Calculated properties

## thermal ALD of Pt on Pt(111) using Pt(CH3)2(CO)2 and CH3CH2OH, doses: 10 Pa for 2 s then 100 Pa for 10 s, with 5 s purges
a mean-field microkinetic model on rev-vdW-DF2 (worse than guessing on published processes) results
remark: this model missed its lab check; the model has no sink for the precursor's carbon, so any that stays limits growth; no growth of Pt, with solid C favoured; that may be false, as this functional puts deposition too far uphill
net Pt GPC at 100 °C: 0.070 atoms/nm²